At the r2SCAN meta-GGA level, a neutral Sr-on-Pt antisite (site 1 of 3) in Sr2Pt4Zn3In [P-4m2] (30-atom cell) shows an average outward relaxation of the first-neighbor shell around the defect of 0.268 Å and a maximum displacement of a host atom from its unrelaxed position of 0.268 Å.
According to PBEsol+D3(BJ), the (010) surface of HgZn2S3 [Fdd2] (17.6 Å film) has an EA of 4.59 eV.
At the HSEsol level, Pb substituting for Sb (site 2 of 2) in a sheet of InSbSe (1 in 12) shows a calculated widest band gap in the vicinity of the Fermi level of 1.081 eV, a calculated energy of the lowest unoccupied state relative to the highest occupied state of 0.585 eV, a total magnetization of the cell of 1 μ_B and a maximum atom-resolved spin moment of 0.150 μ_B.
At the HSE06 hybrid DFT level, BaZrAs2O8 [P-3] shows a calculated widest band gap in the vicinity of the Fermi level of 6.080 eV and a calculated energy of the lowest unoccupied state relative to the highest occupied state of 6.080 eV.
At the vdW-DF2 level, rhombohedral Ge<sub>2</sub>STe [#160] shows a calculated widest band gap in the vicinity of the Fermi level of 0.481 eV and a calculated energy of the lowest unoccupied state relative to the highest occupied state of 0.481 eV.
At the PBEsol+D3 level, Sb at the Cd position (SbCd) in zincblende cadmium sulphide [#216] (1 in 16) (remark: doubtful: it includes the strain energy of another functional's geometry) shows a substitution energy E<sub>sub</sub> of 2.88 eV.
At the r2SCAN meta-GGA level, a neutral vacant Pd site (VPd) (next to 10 Ag and 2 Pd) in orthorhombic Pd<sub>3</sub>Ag<sub>5</sub> [#65] (32-atom cell, Ag-rich) shows an E<sub>form</sub> of 0.82 eV.
According to TPSSh, monoclinic Ru<sub>8</sub>Si<sub>9</sub>Ge<sub>3</sub> [#5] (remark: doubtful: the cells may differ in a second way, such as a distortion that only some of them made, so their differences needn't come from the stated change) has a calculated band-gap energy of 0.89 eV.
At the HSE06 hybrid DFT level, tetragonal La<sub>8</sub>Sb<sub>5</sub>Te [#82] shows an average DOS within approximately ±0.4 eV of the Fermi level of 0.808 states/eV per atom.
According to HSE06 hybrid DFT, a neutral vacant Sb site (VSb) (site 2 of 4) in triclinic InGa<sub>6</sub>Sb<sub>7</sub> [#1] (28-atom cell) has a calculated widest band gap in the vicinity of the Fermi level of 0.215 eV and a calculated energy of the lowest unoccupied state relative to the highest occupied state of 0.000 eV.
According to HISS, tetragonal Cu<sub>2</sub>NiIn [#129] has an average DOS within approximately ±0.4 eV of the Fermi level of 0.281 states/eV per atom.
At the vdW-DF2 level, the (10-10) surface of PdNi2 [P-3m1] (9.0 Å film) (remark: doubtful: it includes the strain energy of another functional's geometry) shows a surface formation energy of 1.12 J/m2.
According to r2SCAN meta-GGA, a neutral Zr-on-Al antisite in ZrRuAl [P31m] (27-atom cell) has an average DOS within approximately ±0.4 eV of the Fermi level of 0.616 states/eV per atom.
At the r2SCAN+rVV10 level, neutral Ag on the Na site (AgNa) (site 2 of 2) in rhombohedral Na<sub>2</sub>AgPbCl<sub>6</sub> [#146] (30-atom cell) shows an average DOS within approximately ±0.4 eV of the Fermi level of 0.349 states/eV per atom.
According to r2SCAN+SOC, a neutral Au-on-In antisite (next to 3 Ag, 5 Au and 2 In) in Au3Ag2In3 [C2/m] (24-atom cell, from the pure elements) (remark: doubtful: it includes the strain energy of another functional's geometry) has an E<sub>form</sub> of 0.34 eV.
At the DFT (PBEsol) level, tetragonal Rb<sub>4</sub>AlIn<sub>5</sub> [#107] shows a ΔH<sub>f</sub> of -0.10 eV/atom.
At the HSE06 hybrid DFT level, a neutral vacant Sb site (VSb) (site 2 of 2) in monoclinic In<sub>2</sub>Al<sub>5</sub>As<sub>5</sub>Sb<sub>2</sub> [#8] (42-atom cell, from the pure elements) (remark: doubtful: it includes the strain energy of another functional's geometry) shows an E<sub>form</sub> of 3.65 eV.
At the r2SCAN+D3(BJ) level, the (010) surface of Sc2S3 [C2/c] (5.4 Å film) shows a surface formation energy of 0.76 J/m2.
At the GAM level, Cu substituting for Si (site 1 of 3) in 6H-SiC [P63mc] (1 in 24) shows a maximum atom-resolved spin moment of 0.209 μ_B.
At the MACE-MPA-0 (machine-learned potential) level, TiWMo4Cr2C8 [#42] shows a S-wave velocity of the polycrystalline material of 4.066 km s⁻¹ and a θ<sub>D</sub> from elastic constants of 631.2 K.
According to PBEsol+DMFT, Pt at the Pd position (PtPd) in cubic Ti<sub>6</sub>PdIn [#200] (1 in 4) has a maximum PM-phase persistent d-shell moment of 0.238 μ_B and a largest equal-time local magnetic moment of any d shell of 1.675 μ_B.
At the r2SCAN meta-GGA level, Cu at the Au position (CuAu) in rhombohedral Nb<sub>2</sub>AuC [#166] (1 in 7) shows a cell parameter a of 3.156 Å, a unit cell dimension c of 20.74 Å, a ⟨d⟩ from the doped site to its 12 NNs of 2.979 Å and a volume change per atom of -0.830 %.
At the DFT (PBEsol) level, tetragonal Cd<sub>2</sub>HgTe<sub>3</sub> [#115] shows a calculated energy of the lowest unoccupied state relative to the highest occupied state of 0.116 eV.
At the AM05 level, In at the Zn position (InZn) in tetragonal AgZn<sub>2</sub>MnS<sub>4</sub> [#121] (1 in 8) shows an average DOS within approximately ±0.4 eV of the Fermi level of 0.280 states/eV per atom, a spin polarization around the Fermi energy of 97.58 %, a total magnetization of the cell of 17 μ_B and a maximum atom-resolved spin moment of 3.865 μ_B.
At the WC level, orthorhombic W<sub>3</sub>MoC<sub>4</sub> [#44] (remark: doubtful: it includes the strain energy of another functional's geometry) shows a ΔH<sub>f</sub> of -0.27 eV/atom.
According to HSEsol, the (1 0 0) facet of monoclinic BaSrCrO<sub>4</sub> [#11] (11.1 Å film) has a calculated band-gap energy of 2.59 eV.
According to DFT (PBEsol), a (11-20) slab of Sc<sub>2</sub>SnN (about 10 Å thick (on the ordered crystal's own axes), with Y for the outermost Sc) has an average DOS within approximately ±0.2 eV of the Fermi level of 0.492 states/eV per atom.
At the r2SCAN meta-GGA level, SrIrRh2Ga4 [R-3m] shows an average DOS within approximately ±0.2 eV of the Fermi level of 0.397 states/eV per atom.
At the r2SCAN meta-GGA level, the (11-20) facet of rhombohedral tungsten diboride [#166] (4.5 Å film) shows an average DOS within approximately ±0.2 eV of the Fermi level of 0.153 states/eV per atom.
At the HSE06 hybrid DFT level, the (11-20) facet of trigonal Cd<sub>3</sub>STe<sub>2</sub> [#156] (6.6 Å film) shows a calculated band-gap energy of 2.31 eV.
According to r2SCAN meta-GGA, Pb at the Bi position (PbBi) in orthorhombic LaSc<sub>2</sub>BiO<sub>6</sub> [#25] (1 in 4) has a calculated widest band gap in the vicinity of the Fermi level of 3.468 eV and a calculated energy of the lowest unoccupied state relative to the highest occupied state of 0.000 eV.
According to r2SCAN+rVV10, a neutral vacant Te site (VTe) in trigonal hafnium ditelluride [#164] (under -2.4% of biaxial strain in the (0001) plane, 27-atom cell) (remark: doubtful) has an average DOS within approximately ±0.4 eV of the Fermi level of 0.416 states/eV per atom.